Computed values

## Ti4GaC2As in P-6m2, (11-20) surface, 6.2 Å film
SevenNet-0 (machine-learned potential) results
surface energy: 1.88 J/m2

## NbVO4 in Cmm2, (100) slab, 13.1 Å thick film
HSE06 results
remark: doubtful: it includes the strain energy of another functional's geometry
surface energy: 0.81 J/m2

## Zn4Pt5Fe in P4/mmm, (110) slab, 7.9 Å thick film
optB88-vdW results
remark: doubtful: it includes the strain energy of another functional's geometry
surface energy: 2.10 J/m2

## KCs2I3 in P-3m1, (10-10) slab, 13.6 Å thick film
r²SCAN results
surface energy: 0.22 J/m2

## Au3Ca2Sr in P4/mmm, (101) slab, 3.4 Å thick film
rev-vdW-DF2 results
remark: doubtful: it includes the strain energy of another functional's geometry
surface energy: 0.91 J/m2

## Pt5Co3 in P4/mmm, (110) slab, 9.5 Å thick film
HSEsol results
remark: doubtful: it includes the strain energy of another functional's geometry
surface energy: 2.23 J/m2

## VCuK2S4 in Fddd, (100) slab, 5.3 Å thick film
PBEsol results
surface energy: 0.93 J/m2

## Cu2Ni3Co in P3m1, (11-20) slab, 3.7 Å thick film
PET-OMat-S (machine-learned potential) results
surface energy: 2.21 J/m2

## GaInO2 in R-3m, (11-20) slab, 6.0 Å thick film
r²SCAN+D3(BJ)-ATM results
remark: doubtful: it includes the strain energy of another functional's geometry
surface energy: 1.40 J/m2

## In2Ti5Sb in I4/mmm, (100) slab, 4.1 Å thick film
HSE06 results
remark: doubtful: it includes the strain energy of another functional's geometry
surface energy: 1.50 J/m2

## ScIn2GaN4 in C2/m, (010) surface, 4.8 Å film
PBEsol results
surface energy: 2.13 J/m2

## CsO3Br in R3m, (11-20) slab, 12.9 Å thick film
PBEsol results
surface energy: 0.17 J/m2

## Cu3Ag2 in P4/nmm, (110) slab, 8.1 Å thick film
r²SCAN results
surface energy: 1.29 J/m2

## In5As2Sb3 in Cm, (010) slab, 6.7 Å thick film
SevenNet-l3i5 (machine-learned potential) results
surface energy: 0.34 J/m2

## Pd2PtLa2 in Immm, (001) slab, 12.1 Å thick film
rev-vdW-DF2 results
remark: doubtful: it includes the strain energy of another functional's geometry
surface energy: 1.54 J/m2

## NiCaSb2 in P4/nmm, (100) slab, 4.3 Å thick film
LDA results
remark: doubtful: it includes the strain energy of another functional's geometry
surface energy: 0.74 J/m2

## Cs2NaVO4 in P21/m, (010) surface, 6.1 Å film
vdW-DF-cx results
remark: doubtful: it includes the strain energy of another functional's geometry
surface energy: 0.45 J/m2

## V5Si in Cmmm, (100) slab, 8.1 Å thick film
PBEsol results
surface energy: 2.66 J/m2

## Zn2SnGeAs4 in I-4, (100) surface, 11.5 Å film
r²SCAN results
surface energy: 0.90 J/m2

## CoRh2Se6 in C2/m, (110) slab, 3.6 Å thick film
MACE-MPA-0 (machine-learned potential) results
surface energy: 0.66 J/m2

## TaTi2 in P6/mmm, (10-11) slab, 6.8 Å thick film
r²SCAN results
remark: doubtful: the cells may differ in a second way, such as a distortion that only some of them made, so their differences needn't come from the stated change
surface energy: 2.26 J/m2

## Ti3MnPd4 in P4/mmm, (110) surface, 6.5 Å film
PET-OMat-S (machine-learned potential) results
surface energy: 1.70 J/m2

## NiCoFe in Pnma, (001) slab, 14.9 Å thick film
PET-OMat-S (machine-learned potential) results
surface energy: 2.40 J/m2

## GaNiRuV in I-4m2, (100) slab, 3.8 Å thick film
r²SCAN results
surface energy: 2.36 J/m2

## AlInPSb in P2_1/m, (010) slab, 9.9 Å thick film
r²SCAN+SOC results
surface energy: 0.37 J/m2

## AlPtMn in P6_3/mmc, (11-20) slab, 8.6 Å thick film
BEEF-vdW results
remark: doubtful: it includes the strain energy of another functional's geometry
surface energy: 1.62 J/m2

## Al2LaBaGe2 in P-3m1, (11-20) slab, 4.3 Å thick film
PBEsol results
surface energy: 0.99 J/m2

## Ga2Pd2ScY in P-3m1, (11-20) slab, 8.8 Å thick film
r²SCAN results
surface energy: 1.61 J/m2

## MgSnCoF6 in P312, (11-20) surface, 10.6 Å film
HISS results
remark: doubtful: it includes the strain energy of another functional's geometry
surface energy: 0.34 J/m2

## LaCa4Sr2 in P3m1, (11-20) slab, 9.7 Å thick film
WC results
remark: doubtful: it includes the strain energy of another functional's geometry
surface energy: 0.72 J/m2

## OsSr2H6 in Fm-3m, (110) slab, 5.3 Å thick film
BLYP results
remark: doubtful: it includes the strain energy of another functional's geometry
surface energy: 0.57 J/m2

## AuPd2Pt in C2/m, (11-20) slab, 4.2 Å thick film
vdW-DF2 results
remark: doubtful: it includes the strain energy of another functional's geometry
surface energy: 1.18 J/m2